First-principles data

| Compound | Space group | Case | Theory | Density of states within about 0.4 eV of the Fermi level [states/eV per atom] |
|---|---|---|---|---|
| W2Al3Ge | Amm2 | - | r²SCAN+SOC | 0.597 |
| Ba2IrAgN | P4/mmm | B substituting for N, 1 in 6 | PBEsol | 0.392 |